DFT results

Crystal & Theory & Remark & Result \\
\hline
Ta(CH$_{2}$)(CH$_{3}$)(a) → Ta(CH$_{3}$)(a) + CH$_{2}$(a) at the Si-terminated TaSi$_{2}$(10-12) surface & rev-vdW-DF2 & - & Ta-C separation at the saddle point for the dissociating bond 2.66 Å; imaginary frequency of the transition state (magnitude, rigid slab) 124 cm^-1; q$_{Bader}$(ads) at the TS -0.39 e; ZPE difference between transition state and initial state -0.03 eV \\
Langmuir–Hinshelwood step Ta(CH$_{3}$CH(CH$_{2}$)CH$_{3}$)(CH$_{3}$)$_{3}$Cl(ad) + H(ad) → Ta(CH$_{3}$)$_{3}$Cl(ad) + CH$_{3}$CH(CH$_{3}$)CH$_{3}$(ad) on Al$_{3}$Ta(110) with Al termination & rev-vdW-DF2 & - & Ta-C separation at the saddle point for the dissociating bond 2.60 Å; transition-state C–H distance for the bond being formed 1.51 Å; imaginary frequency of the transition state (magnitude, rigid slab) 959 cm^-1; q$_{Bader}$(ads) at the TS -1.88 e; ZPE difference between transition state and initial state 0.02 eV \\
reaction of adsorbed Ta(CH$_{3}$)$_{2}$NCl$_{2}$ with adsorbed H to form adsorbed Ta(CH$_{3}$)NCl$_{2}$ and CH$_{4}$ on the N-terminated (10-11) surface of ε-TaN & rev-vdW-DF2 & a lower path, on which other bonds change too, may exist; a much lower path may exist & Ta-C separation at the saddle point for the dissociating bond 2.35 Å; transition-state C–H distance for the bond being formed 1.55 Å; imaginary frequency of the transition state (magnitude, rigid slab) 593 cm^-1; q$_{Bader}$(ads) at the TS -1.08 e; ZPE difference between transition state and initial state 0.00 eV \\